formula & system & method & remark & result \\
\hline
a-InGaZnO$_4$ at a low density of 5.24 g/cm³ & O atom (bonded to 2 In, 1 Ga and 1 Zn; to 2 In and 1 Ga without the defect; 3.43 Å from the defect) at an O vacancy holding two H (charge +2; as one H on metal and a hydroxyl; the missing O was bonded to 2 Ga and 1 Zn; nearest metals Ga at 1.7 Å, Ga at 1.9 Å, In at 4.0 Å, Ga at 4.0 Å and Zn at 4.2 Å) & DFT-r2SCAN & such values missed their lab check; a learned potential made the glass & NQCC C_Q for ¹⁷O -2.59 MHz; quadrupolar asymmetry parameter η$_Q$ 0.49 \\
SiFI3/MoSi2(110) (tetragonal phase, Mo/Si-terminated) & - & r²SCAN+rVV10//rev-vdW-DF2 & the same calculation in rev-vdW-DF2 missed its lab check on binding energies & harmonic ΔG$_{ads}$ at 200 °C, 10 Pa -1.65 eV; harmonic ΔG$_{ads}$ at 300 °C, 10 Pa -1.38 eV; harmonic ΔG$_{ads}$ at 400 °C, 10 Pa -1.11 eV \\